First-principles data

PET-MAD-S 1.6+D3(BJ) (machine-learned potential) gives a Zn substitutional on In (Zn(In)) (site 2 of 4) in In7P5As2 (I-4m2) (1 in 14) an energy of substitution of 0.53 eV.